Calculated properties

With hybrid DFT (HSE06), we obtain for Cs2CeAsS3Cl2 in Pnma a calculated band gap of 3.02 eV.
With hybrid DFT (HSE06), we obtain for RbTlSO4 in Cmcm a calculated band gap of 4.70 eV.
Calculations on Mg5Zr in P4/mmm with DFT (r2SCAN) yield a calculated band gap of 0.00 eV.
With hybrid DFT (HSE06), we obtain for CaYCuS3 in P2_1/m a calculated band gap of 1.57 eV.